DFT (r2SCAN) gives Ga2Al3P5 (space group Cm) (+0.75% uniaxial strain along [100]) a median optical excitation energy of 5.096 eV, an energy difference ΔE with respect to the unstrained lattice of 0.537 meV/atom and a uniaxial stress σ (positive in tension) of 1.180 GPa.
DFT-PBEsol gives KAsN2 (space group Fd-3m) a median optical excitation energy of 6.431 eV.
HSE06+BSE gives Ta2O5 (space group C2/m) (+4.5% shear strain between [001] and [010]) a median optical excitation energy of 7.002 eV.
hybrid DFT (HSE06) predicts that YbFCl (space group P4/nmm) has a median optical excitation energy of 12.40 eV.
DFT-PBEsol predicts that magnesium metasilicate post-perovskite has a median optical excitation energy of 12.87 eV.
rev-vdW-DF2 gives AgAuCl4 (space group C2/m) a median optical excitation energy of 2.486 eV.
DFT-PBEsol predicts that Tl2SnSeTe (space group P2_1/m) (on the lattice of K2SnSeTe) has a median optical excitation energy of 2.321 eV.
DFT-PBEsol gives CdZnSi2O6 (space group P3m1) a median optical excitation energy of 6.990 eV.
DFT-PBEsol gives ordered Si0.5Sn0.5 (space group P3m1) a median optical excitation energy of 3.031 eV.
DFT (r2SCAN) gives CsRbLa2O4 (space group P-6m2) (-3% uniaxial strain along [1-100], other dimensions held) a median optical excitation energy of 9.180 eV, an energy difference ΔE with respect to the unstrained lattice of 9.401 meV/atom and a uniaxial stress σ (positive in tension) of -4.842 GPa.
DFT (r2SCAN) gives AgRbK2Cl4 (space group P2/m) a median optical excitation energy of 10.27 eV.
TASK predicts that SrMgO4 (space group C2) (+1.5% biaxial strain in the (100) plane, other dimensions held) has a median optical excitation energy of 11.67 eV.